DFT results

formula  symmetry  system  theory  remark  result
CoSi2  Fm-3m  In migration by the interstitial mechanism  r2SCAN  -  Q_B(In, TS) from Bader charge analysis 0.34 e; μ(In) at the transition state 0 μ_B; relaxation volume ΔV_rel at the transition state 26.2 Å3; shortest In-Si interatomic distance at the saddle point 2.53 Å; shortest In-Co interatomic distance at the saddle point 2.63 Å
one In atom on free-standing pristine graphene, at 2% biaxial tension  -  where it lands  r²SCAN+rVV10  -  Bader charge on the In atom 0.71 e; shortest In–C interatomic distance 2.80 Å
clean (110)-oriented InAs surface  -  surface In atom (bonded to 3 As, and to O of the adsorbate; 0.6 Å below the adsorbate-free surface's top heavy atom; one of 2 alike) beside the adsorbed product of the step MoO2Cl2 → MoO2Cl* + Cl*, θ = 0.64 nm⁻²  r²SCAN on r²SCAN+rVV10 geometries  the product may have lower forms  ground-state q_Bader(In) 0.86 e; Bader charge of In with the core hole (hole charge included) 0.97 e
cubic OsAl  Pm-3m  vacancy-assisted In migration, Os-site substitutional–vacancy pair, vacancy also on the Os site  r2SCAN  -  QTAIM charge of In in the ground-state configuration -0.26 e; local magnetic moment on In in the most stable configuration 0 μ_B; relaxation volume in the lowest-energy state 6.8 Å3; nearest indium-aluminum separation in the lowest-energy state 2.73 Å; nearest indium-osmium separation in the lowest-energy state 2.93 Å
β-Ga2O3  -  In-Al pair (In_Ga–Al_Ga), charge 0, on the Ga site with 6 O at 1.94 to 2.07 Å, atom: In with 6 O at 2.07 to 2.21 Å, part of the defect  r2SCAN  -  In Bader charge q (ground state) 1.97 e
hexagonal Ti2AlC  P63/mmc  substitutional In impurity at the C site  r2SCAN  -  Bader charge on In -0.91 e; μ(In) 0 μ_B; Ω_rel 23.8 Å3; d_min(In-Ti) 2.47 Å; d_min(In-C) 3.09 Å
Ni2Al3  P-3m1  In migration by the vacancy mechanism, on Al's site, paired with a vacancy of Al  r2SCAN  -  Q_B(In, TS) from Bader charge analysis 0.03 e; μ(In) at the transition state 0 μ_B; relaxation volume ΔV_rel at the transition state 4.3 Å3; shortest In-Ni interatomic distance at the saddle point 2.49 Å; shortest In-Al interatomic distance at the saddle point 2.77 Å
zinc-blende CdTe  F-43m  Cl on Te's site next to In on Cd's site, charge 0, atom: In with 3 Te at 3.10 Å and 1 Cl at 3.31 Å, part of the defect  r2SCAN  -  In Bader charge q (ground state) 0.49 e
an extra In atom in amorphous Ga2O3  -  charge +3, mean over cells' lowest sites  r2SCAN  a learned potential made the glass  Bader charge on the In atom 1.98 e; total spin moment of the cell 0.0 μ_B
In_W in a-WSi2  -  unweighted average over sites  r2SCAN  a learned potential made the glass  Bader charge on the In atom 0.42 e; Bader volume of In 16.6 Å3; In magmom 0 μ_B; shortest interatomic distance from In 2.64 Å
zinc-blende InP  F-43m  Mg on In's site next to Si on In's site, charge 0  r2SCAN  -  q_Bader(In) for one atom 4.6 Å from the defect center 0.82 e; average Bader charge of 3 In atoms 5.4 Å from the defect center 0.82 e
In interstitial in a-W2C  -  seeded in the largest open-volume sites and relaxed, site-averaged  r2SCAN  a learned potential made the glass  QTAIM charge of In at the equilibrium position 0.38 e; QTAIM atomic volume of In at the equilibrium position 15.8 Å3; magnetic moment of In at rest 0 μ_B; nearest-neighbour distance from In at its equilibrium position 2.37 Å